Relaxed structures from a DFT study of these cases:
- MoO2Cl2 adsorbed on a full inhibitor layer of butyltrihydroxysilane (bound by Si(nBu)(OH)3 → SiC4H11O3* + ½ H2; 5.2 per nm²) on bare Mo(110)
- the reaction [C4H11O3Si]H* + MoO2Cl2 → [C4H11O3Si]MoO2Cl* + HCl at a full inhibitor layer of butyltrihydroxysilane (bound by Si(nBu)(OH)3 → SiC4H11O3* + ½ H2; 5.2 per nm²) on bare Mo(110)
- the reaction MoO2Cl2 → MoO2Cl* + Cl* at a full inhibitor layer of butyltrihydroxysilane (bound by Si(nBu)(OH)3 → SiC4H11O3* + ½ H2; 5.2 per nm²) on bare Mo(110)
- MoO2Cl2 adsorbed on a full inhibitor layer of butyltrihydroxysilane (bound by Si(nBu)(OH)3 → SiC4H11O3* + ½ H2; 5.2 per nm²), less one molecule per cell, on bare Mo(110)
- the reaction [C4H10O3Si]H* + MoO2Cl2 → [C4H10O3Si]MoOCl2(OH)* at a full inhibitor layer of butyltrihydroxysilane (bound by Si(nBu)(OH)3 → SiC4H11O3* + ½ H2; 5.2 per nm²), less one molecule per cell, on bare Mo(110)
- the reaction MoO2Cl2 → MoO2Cl2* (between the inhibitors) at a full inhibitor layer of butyltrihydroxysilane (bound by Si(nBu)(OH)3 → SiC4H11O3* + ½ H2; 5.2 per nm²), less one molecule per cell, on bare Mo(110)

They can include metastable forms and reference structures, such as a clean host or a free molecule. Learned potentials proposed many of the starting structures, and made any amorphous part.

A slab (C28Cl2H77Mo89O23Si7), relaxed in r2SCAN+rVV10 with the first 44 atoms held:
226
Lattice="12.9631 0 0 -6.1003 11.8623 0 0 0 32.5" pbc="T T F"
Mo 6.482 0 6
Mo 9.15 0.539 6
Mo 11.819 1.078 6
Mo 1.525 1.618 6
Mo 4.194 2.157 6
Mo 6.863 2.696 6
Mo 9.532 3.235 6
Mo -0.762 3.774 6
Mo 1.906 4.314 6
Mo 4.575 4.853 6
Mo 7.244 5.392 6
Mo -3.05 5.931 6
Mo -0.381 6.47 6
Mo 2.288 7.01 6
Mo 4.957 7.549 6
Mo 7.625 8.088 6
Mo -2.669 8.627 6
Mo 0 9.166 6
Mo 2.669 9.706 6
Mo 5.338 10.245 6
Mo -4.957 10.784 6
Mo -2.288 11.323 6
Mo 0 0 8.223
Mo 2.669 0.539 8.223
Mo 5.338 1.078 8.223
Mo 8.007 1.618 8.223
Mo 10.676 2.157 8.223
Mo 0.381 2.696 8.223
Mo 3.05 3.235 8.223
Mo 5.719 3.774 8.223
Mo 8.388 4.314 8.223
Mo -1.906 4.853 8.223
Mo 0.763 5.392 8.223
Mo 3.431 5.931 8.223
Mo 6.1 6.47 8.223
Mo 8.769 7.01 8.223
Mo -1.525 7.549 8.223
Mo 1.144 8.088 8.223
Mo 3.813 8.627 8.223
Mo 6.482 9.166 8.223
Mo -3.813 9.706 8.223
Mo -1.144 10.245 8.223
Mo 1.525 10.784 8.223
Mo 4.194 11.323 8.223
Mo 9.149 0.529 10.441
Mo 1.533 1.613 10.429
Mo -0.76 3.781 10.43
Mo 9.898 5.945 10.427
Mo 2.308 7.024 10.444
Mo 4.963 7.554 10.435
Mo 7.625 8.094 10.442
Mo 0.008 9.172 10.443
Mo -4.947 10.778 10.441
Mo 6.475 0.019 10.455
Mo 11.828 1.091 10.459
Mo 4.189 2.152 10.462
Mo 6.859 2.69 10.455
Mo 9.531 3.224 10.461
Mo 1.905 4.316 10.453
Mo 4.587 4.847 10.457
Mo 7.25 5.382 10.45
Mo -0.386 6.474 10.472
Mo -2.664 8.625 10.475
Mo 2.672 9.728 10.483
Mo 5.333 10.245 10.472
Mo -2.291 11.31 10.451
Mo 10.648 2.168 12.528
Mo 0.886 5.38 12.542
Mo -0.008 0.038 12.571
Mo 5.33 1.063 12.604
Mo 3.025 3.181 12.585
Mo 8.383 4.304 12.606
Mo -1.97 4.929 12.605
Mo 3.497 5.911 12.639
Mo 6.129 6.497 12.579
Mo -1.488 7.487 12.606
Mo 6.464 9.212 12.63
Mo -3.823 9.645 12.644
Mo -1.15 10.247 12.638
Mo 1.565 10.779 12.603
Mo 2.627 0.51 12.665
Mo 7.996 1.675 12.684
Mo 0.419 2.679 12.676
Mo 5.679 3.799 12.679
Mo 8.754 7.025 12.652
Mo 1.104 8.147 12.729
Mo 3.842 8.594 12.673
Mo 4.247 11.431 12.743
H 1.955 6.638 13.468
O -1.269 3.414 13.994
O 2.959 11.162 14.275
O 11.82 0.081 14.435
O -1.649 5.842 14.494
O 2.739 0.475 14.686
O 0.746 4.962 14.749
O 3.887 8.438 14.735
O -1.381 10.337 14.671
O 7.786 1.762 14.757
O 5.471 3.885 14.78
O 6.199 6.505 14.753
O 8.591 6.917 14.813
Mo 2.293 9.423 14.836
O 5.343 1.055 14.94
O 2.972 3.12 14.875
O 8.593 4.227 14.872
O 3.734 5.867 14.936
H 7.218 6.669 14.935
O 6.237 9.368 14.898
O -3.664 9.471 14.923
H 6.205 1.559 15.026
O 0.666 2.177 14.972
H 3.959 3.243 15.024
H 5.391 8.843 15.018
H -2.695 9.862 14.958
H -0.024 1.49 15.069
H 1.536 4.502 15.077
Si -0.832 4.58 15.127
H 3.646 6.845 15.111
Cl 0.366 8.032 15.085
H 8.787 5.141 15.182
H 7.603 0.024 15.377
H 10.431 1.521 15.368
Si 5.251 5.342 15.435
Si 2.205 1.75 15.484
H -4.606 10.88 15.623
Si 6.133 10.879 15.619
O 0.97 11.101 15.643
Si -0.671 11.395 15.641
Si 8.597 2.771 15.718
H -1.87 7.09 15.781
Si -3.817 8.064 15.838
O 10.116 2.214 15.967
O -5.341 11.269 16.137
O -2.353 7.654 16.411
H 4.01 11.27 16.757
C -1.009 4.4 16.953
H 7.07 8.525 17.123
C 5.019 10.996 17.079
H -2.023 4.735 17.199
C 2.261 1.791 17.335
H 6.787 3.196 17.3
H -0.956 3.354 17.263
C 5.451 5.416 17.274
H 0.122 6.25 17.254
Cl 2.365 8.998 17.285
H 4.371 2.251 17.44
C 7.826 2.868 17.39
C 8.104 8.261 17.36
H -1.243 10.022 17.419
C -1.215 11.123 17.382
H 6.516 5.596 17.475
H 4.898 10.014 17.549
H 11.808 1.117 17.648
H 3.316 3.638 17.636
H 1.016 4.788 17.597
H 4.839 7.48 17.562
H -2.244 11.444 17.556
H 2.248 0.768 17.719
H 7.775 1.813 17.7
H 1.311 2.229 17.664
H 5.233 4.441 17.714
C 0.029 5.256 17.705
H 3.546 6.338 17.748
H 8.067 7.253 17.798
C 3.436 2.583 17.909
C 4.609 6.489 17.968
H -4.279 10.242 17.956
C 11.623 0.144 18.119
H 8.584 4.723 18.232
H 0.756 11.391 18.222
C -4.285 9.242 18.393
H 9.601 3.326 18.533
C 8.555 3.653 18.482
C -0.281 11.62 18.489
H 6.486 11.674 18.522
H 5.749 0.847 18.59
H -3.243 8.982 18.611
H 9.691 0.729 18.846
H -2.398 5.976 18.989
H -1.292 7.34 19.029
C -0.293 5.428 19.189
C 10.63 0.339 19.258
C 3.567 2.477 19.427
C -1.479 6.349 19.447
C 4.816 6.497 19.477
H 6.817 9.348 19.473
H -0.47 4.445 19.642
H 3.657 1.42 19.702
H 4.504 2.954 19.737
H 0.589 5.842 19.688
H 5.884 6.622 19.689
C 7.887 9.274 19.702
H -0.421 9.889 19.739
H 4.286 11.224 19.692
H 6.878 3.831 19.814
H 4.292 8.573 19.808
C -0.58 10.968 19.835
H 11.397 2.257 19.914
H 1.455 2.628 19.931
C 7.914 3.47 19.854
H 2.309 4.171 19.915
H 4.542 5.512 19.877
H 7.971 7.132 20.026
H 2.947 7.466 20.001
H 7.856 2.396 20.065
H -1.641 11.102 20.083
C 2.403 3.113 20.174
C 4.018 7.584 20.183
C 11.16 1.274 20.334
H -4.817 10.181 20.259
H -1.667 6.452 20.518
C 8.151 8.057 20.577
H 1.351 11.405 20.709
H 12.076 0.878 20.78
H 8.705 5.255 20.804
H -3.771 8.039 20.909
H 9.701 3.822 21.027
C 8.67 4.177 20.969
C 0.291 11.526 20.951
H 6.203 0.731 21.096
H 10.435 1.422 21.137
H 2.539 3.044 21.254
H 4.188 7.569 21.261
H 7.511 8.041 21.461
H 8.202 4.005 21.94
H 0.106 11.022 21.901

A slab (C28H77Mo88O21Si7), relaxed in r2SCAN+rVV10 with the first 44 atoms held:
221
Lattice="12.9631 0 0 -6.1003 11.8623 0 0 0 30" pbc="T T F"
Mo 6.482 0 6
Mo 9.15 0.539 6
Mo 11.819 1.078 6
Mo 1.525 1.618 6
Mo 4.194 2.157 6
Mo 6.863 2.696 6
Mo 9.532 3.235 6
Mo -0.762 3.774 6
Mo 1.906 4.314 6
Mo 4.575 4.853 6
Mo 7.244 5.392 6
Mo -3.05 5.931 6
Mo -0.381 6.47 6
Mo 2.288 7.01 6
Mo 4.957 7.549 6
Mo 7.625 8.088 6
Mo -2.669 8.627 6
Mo 0 9.166 6
Mo 2.669 9.706 6
Mo 5.338 10.245 6
Mo -4.957 10.784 6
Mo -2.288 11.323 6
Mo 0 0 8.223
Mo 2.669 0.539 8.223
Mo 5.338 1.078 8.223
Mo 8.007 1.618 8.223
Mo 10.676 2.157 8.223
Mo 0.381 2.696 8.223
Mo 3.05 3.235 8.223
Mo 5.719 3.774 8.223
Mo 8.388 4.314 8.223
Mo -1.906 4.853 8.223
Mo 0.763 5.392 8.223
Mo 3.431 5.931 8.223
Mo 6.1 6.47 8.223
Mo 8.769 7.01 8.223
Mo -1.525 7.549 8.223
Mo 1.144 8.088 8.223
Mo 3.813 8.627 8.223
Mo 6.482 9.166 8.223
Mo -3.813 9.706 8.223
Mo -1.144 10.245 8.223
Mo 1.525 10.784 8.223
Mo 4.194 11.323 8.223
Mo 1.529 1.618 10.442
Mo -0.77 3.767 10.427
Mo 1.917 4.308 10.446
Mo 9.912 5.928 10.446
Mo 4.949 7.555 10.437
Mo 7.63 8.087 10.443
Mo -2.675 8.637 10.439
Mo 5.337 10.257 10.442
Mo -4.95 10.791 10.445
Mo -2.287 11.32 10.442
Mo 9.142 0.536 10.476
Mo 11.818 1.084 10.459
Mo 4.202 2.155 10.462
Mo 6.863 2.696 10.454
Mo 9.527 3.233 10.476
Mo 4.591 4.858 10.463
Mo 7.242 5.393 10.46
Mo -0.394 6.469 10.466
Mo 2.28 7.004 10.455
Mo 0.008 9.164 10.471
Mo 2.662 9.7 10.459
Mo 0.388 11.859 10.483
Mo 0.812 5.279 12.531
Mo 3.779 8.67 12.532
Mo 12.928 0.033 12.565
Mo 5.344 1.092 12.602
Mo 10.673 2.237 12.617
Mo 0.389 2.659 12.617
Mo 3.053 3.212 12.579
Mo 8.376 4.322 12.602
Mo 3.505 5.957 12.633
Mo 6.11 6.514 12.625
Mo 8.816 7.04 12.615
Mo -1.494 7.51 12.595
Mo 6.468 9.167 12.572
Mo -3.825 9.696 12.615
Mo -1.176 10.235 12.625
Mo 4.178 11.28 12.621
Mo 2.623 0.512 12.673
Mo 8.006 1.63 12.684
Mo 5.697 3.811 12.705
Mo -1.893 4.861 12.669
Mo 1.092 8.127 12.7
Mo 1.537 10.795 12.697
H 1.967 6.66 13.419
O 5.518 11.657 14.287
O -0.35 7.455 14.455
O 2.557 0.51 14.706
O -1.273 10.304 14.715
O 8.087 1.698 14.839
O 5.472 3.929 14.829
O -1.705 5.11 14.78
O 0.864 5.09 14.751
O 6.201 6.596 14.805
O 6.228 9.189 14.824
O 5.418 1.043 14.904
O 0.549 2.318 14.91
O 2.971 3.15 14.859
O 8.556 4.311 14.867
O 8.651 7.066 14.883
O -3.742 9.674 14.916
O 10.61 2.577 14.984
H 3.95 3.241 15.039
H 11.086 3.459 15.036
H 9.18 5.043 15.046
O 3.679 5.867 15.042
H 7.656 6.812 14.982
H -2.824 10.107 14.968
O 1.264 11.07 15.005
H 7.88 0.056 15.095
H 6.12 1.703 15.079
H 1.768 5.189 15.09
H 3.514 6.821 15.126
H 6.047 8.246 15.079
H -0.184 1.736 15.169
Si -0.441 6.013 15.26
Si 2.089 1.858 15.428
Si 5.283 5.41 15.44
Si 9.026 2.819 15.479
Si 5.872 10.664 15.521
Si -0.327 11.354 15.451
H -1.516 8.305 15.655
H -4.921 11.089 15.72
Si -3.748 8.291 15.843
O -5.735 11.215 16.244
O -2.214 8.075 16.303
H 3.662 10.114 16.494
H 4.191 11.754 16.743
C 4.532 10.708 16.796
H 1.918 6.634 17.021
C -0.192 6.118 17.096
H 0.849 8.018 17.139
H 7.176 8.524 17.24
C 2.134 1.689 17.278
C 8.923 2.977 17.324
H 9.567 5.058 17.297
C 5.473 5.468 17.288
C -0.566 11.276 17.283
H -0.019 5.089 17.437
C 8.232 8.296 17.414
H -1.654 11.31 17.442
H 2.09 0.61 17.461
H 0.068 2.338 17.497
H 6.522 5.227 17.511
C 0.996 6.992 17.503
H 7.86 3.115 17.565
H -1.095 6.47 17.591
H 5.342 6.511 17.61
H -0.252 10.281 17.619
H 5.973 1.491 17.671
H 3.11 2.015 17.655
H 9.221 2.042 17.813
H 4.684 3.519 17.768
H 10.807 3.935 17.791
H 8.254 7.251 17.76
C 9.736 4.148 17.89
H 3.5 4.806 17.876
H 7.297 0.407 18.05
C 6.206 0.512 18.108
C 1.007 2.368 18.065
C 4.548 4.558 18.094
H 1.239 3.432 18.2
H -4.308 10.25 18.227
C 4.973 10.398 18.233
H 4.908 9.32 18.42
H 6.026 10.666 18.368
C -4.167 9.201 18.515
H -3.086 9.046 18.601
C 1.217 7.016 19.011
H 3.338 7.446 18.953
H 10.381 0.359 19.115
H 2.315 8.878 19.074
H 3.088 10.94 19.12
H 0.468 0.677 19.253
C 9.412 4.458 19.347
H -2.821 6.502 19.331
C 4.153 11.144 19.279
C 0.759 1.721 19.422
H 8.35 4.721 19.423
H 1.333 5.985 19.369
C 2.427 7.844 19.411
H 0.315 7.406 19.496
C 5.773 0.516 19.575
H 4.684 0.644 19.612
C 4.783 4.642 19.598
H -1.253 2.487 19.658
H 5.806 4.311 19.815
H 7.066 9.104 19.791
H 9.543 3.55 19.948
H -1.636 5.322 19.881
C -2.696 5.584 19.913
H 4.731 5.692 19.909
C 8.148 8.963 19.875
H -0.407 10.227 19.896
H 1.695 1.691 19.991
H 6.206 1.389 20.075
H 3.841 2.762 20.113
C -0.317 2.438 20.223
H 2.764 4.154 20.217
H 8.298 7.916 20.163
H 1.138 10.964 20.326
C 0.055 11.114 20.334
H -0.018 3.466 20.448
C 3.788 3.815 20.398
H 2.576 7.858 20.493
C 4.552 10.793 20.704
H -4.405 10.931 20.687
H -2.957 5.807 20.949
H 4.417 9.725 20.895
H 5.605 11.03 20.882
C -4.253 9.881 20.952
H -3.177 9.727 21.072
H -0.526 1.936 21.169
H -0.264 11.169 21.377
H 3.958 11.342 21.438
H 3.976 3.878 21.471
H -4.725 9.708 21.92

A slab (C28Cl2H77Mo89O23Si7), relaxed in r2SCAN+rVV10 with the first 44 atoms held:
226
Lattice="12.9631 0 0 -6.1003 11.8623 0 0 0 32.5" pbc="T T F"
Mo 6.482 0 6
Mo 9.15 0.539 6
Mo 11.819 1.078 6
Mo 1.525 1.618 6
Mo 4.194 2.157 6
Mo 6.863 2.696 6
Mo 9.532 3.235 6
Mo -0.762 3.774 6
Mo 1.906 4.314 6
Mo 4.575 4.853 6
Mo 7.244 5.392 6
Mo -3.05 5.931 6
Mo -0.381 6.47 6
Mo 2.288 7.01 6
Mo 4.957 7.549 6
Mo 7.625 8.088 6
Mo -2.669 8.627 6
Mo 0 9.166 6
Mo 2.669 9.706 6
Mo 5.338 10.245 6
Mo -4.957 10.784 6
Mo -2.288 11.323 6
Mo 0 0 8.223
Mo 2.669 0.539 8.223
Mo 5.338 1.078 8.223
Mo 8.007 1.618 8.223
Mo 10.676 2.157 8.223
Mo 0.381 2.696 8.223
Mo 3.05 3.235 8.223
Mo 5.719 3.774 8.223
Mo 8.388 4.314 8.223
Mo -1.906 4.853 8.223
Mo 0.763 5.392 8.223
Mo 3.431 5.931 8.223
Mo 6.1 6.47 8.223
Mo 8.769 7.01 8.223
Mo -1.525 7.549 8.223
Mo 1.144 8.088 8.223
Mo 3.813 8.627 8.223
Mo 6.482 9.166 8.223
Mo -3.813 9.706 8.223
Mo -1.144 10.245 8.223
Mo 1.525 10.784 8.223
Mo 4.194 11.323 8.223
Mo 11.818 1.082 10.436
Mo 1.533 1.629 10.419
Mo 4.196 2.157 10.446
Mo 6.862 2.699 10.428
Mo -0.769 3.769 10.43
Mo 1.914 4.323 10.449
Mo 4.967 7.555 10.426
Mo -2.677 8.623 10.432
Mo 5.346 10.247 10.444
Mo -4.948 10.777 10.426
Mo -2.299 11.304 10.438
Mo 9.138 0.517 10.497
Mo 9.534 3.237 10.462
Mo 4.596 4.869 10.46
Mo 7.252 5.399 10.453
Mo -3.04 5.941 10.457
Mo -0.385 6.467 10.469
Mo 2.29 7.009 10.451
Mo 7.632 8.09 10.453
Mo 0.014 9.166 10.481
Mo 2.678 9.714 10.475
Mo 0.381 11.856 10.473
Mo 0.004 0.065 12.511
Mo 2.616 0.524 12.644
Mo 5.325 1.093 12.565
Mo 7.956 1.666 12.611
Mo 10.647 2.23 12.636
Mo 0.398 2.679 12.604
Mo 3.051 3.228 12.574
Mo 8.371 4.324 12.591
Mo 0.762 5.319 12.578
Mo 3.53 5.938 12.642
Mo 8.803 7.041 12.639
Mo 3.806 8.685 12.571
Mo 6.418 9.187 12.622
Mo -1.229 10.188 12.564
Mo 5.701 3.795 12.659
Mo -1.898 4.829 12.654
Mo 6.136 6.524 12.655
Mo -1.488 7.515 12.702
Mo 1.179 8.122 12.677
Mo -3.878 9.684 12.677
Mo 4.229 11.379 12.688
Mo 1.524 10.803 12.846
H 1.943 6.541 13.368
O 11.8 0.051 14.2
O 3.106 11.196 14.478
O 2.59 0.605 14.644
O 7.927 1.657 14.741
O 5.528 3.844 14.741
O 6.266 6.454 14.719
O -1.262 7.309 14.691
O -1.602 10.332 14.712
H 8.819 0.175 14.828
O 5.371 1.055 14.823
O 3.076 3.171 14.792
O 8.439 4.267 14.841
O -1.831 4.788 14.778
O 1.178 8.08 14.811
O -3.946 9.617 14.788
O 0.782 10.843 14.848
O 10.416 2.443 14.911
O 0.627 2.52 14.869
O 0.646 5.257 14.888
O 3.742 5.774 14.916
O 8.669 7.025 14.914
O 6.166 9.501 14.881
H -2.594 10.172 14.907
H 6.242 1.525 14.956
H 4.067 3.227 14.964
H 10.931 3.318 15.01
H 7.675 6.742 14.975
H 0.523 3.468 15.109
H 9.045 4.998 15.078
H 1.482 5.609 15.231
Mo 2.18 9.44 15.205
H 3.612 6.688 15.264
H 5.593 8.808 15.275
Si 2.13 1.942 15.399
Si 8.863 2.754 15.439
Si 5.324 5.315 15.387
Si -0.853 5.916 15.398
Si 6.058 11.061 15.546
Si -0.624 11.382 15.477
H -4.705 11.002 15.589
Si -3.998 8.385 15.873
H -1.839 8.209 15.989
O -5.43 11.395 16.12
Cl 3.98 8.277 16.376
O -2.561 8.352 16.637
H 3.906 11.568 16.673
H 11.312 0.844 16.853
C 4.963 11.633 16.913
H 6.768 8.555 17.094
C 2.222 1.827 17.243
C 5.531 5.383 17.23
C -0.725 5.976 17.24
C 8.706 2.786 17.275
C 7.808 8.323 17.331
H -2.132 11.524 17.292
C -1.036 11.45 17.266
H 1.336 6.678 17.393
Cl 1.936 10.287 17.447
H 2.155 0.757 17.457
H 7.643 2.949 17.491
H 9.389 4.832 17.52
H 6.477 4.878 17.471
H 5.702 6.439 17.46
H 0.141 7.949 17.496
H 5.402 1.701 17.604
H 3.221 2.142 17.564
H 0.166 2.403 17.647
H -0.523 4.953 17.583
H 7.815 7.254 17.596
H 8.94 1.791 17.669
H -1.697 6.255 17.652
H -0.794 10.489 17.726
H 10.616 3.622 17.836
H 3.443 5.23 17.8
C 0.345 6.919 17.804
C 5.693 0.739 18.049
H 6.781 0.681 17.961
C 9.552 3.846 17.98
C 1.162 2.541 18.088
H 1.352 3.622 18.103
H 4.372 3.772 18.1
C 4.421 4.866 18.144
H -4.74 10.199 18.299
C 5.203 11.146 18.336
H 4.847 10.115 18.432
C 8.256 9.136 18.555
H 6.275 11.137 18.554
H -3.662 8.907 18.786
H 9.513 0.115 19.175
H 10.898 1.195 19.213
C 0.417 6.847 19.325
C 10.592 0.153 19.365
C 5.325 0.727 19.526
H 0.885 0.937 19.476
C 1.15 2.001 19.517
C 9.259 3.956 19.472
H 2.475 7.514 19.465
H 6.337 8.936 19.514
H 4.243 0.87 19.635
H 8.196 4.192 19.607
C 4.63 5.306 19.59
H 0.576 5.801 19.613
H 4.611 6.402 19.626
H -2.985 5.985 19.69
H -0.56 7.124 19.738
H 7.552 6.706 19.759
H 1.298 8.781 19.756
C 7.392 8.876 19.793
H 2.167 2.044 19.919
H 5.914 2.782 19.891
H 9.412 2.977 19.941
H 5.637 5.016 19.911
C 1.506 7.723 19.926
H -0.556 11.597 19.934
H -0.821 2.724 20.058
H -1.785 4.761 20.08
H 2.584 4.99 20.223
C 10.119 5.008 20.156
H 7.161 1.597 20.269
C 6.085 1.787 20.31
C 0.2 2.737 20.447
C 3.596 4.731 20.544
C 7.665 7.537 20.461
H 7.559 9.678 20.52
H 3.664 3.641 20.581
H 0.496 3.782 20.566
C 4.776 11.596 20.799
H 8.68 7.499 20.859
H 1.599 7.56 21.002
H 4.453 10.567 20.974
H 5.846 11.648 21.017
H 9.87 5.106 21.214
H 6.974 7.357 21.287
H 5.789 1.812 21.361
H 0.178 2.284 21.44
H 10.358 0.374 21.517
H 3.728 5.107 21.559
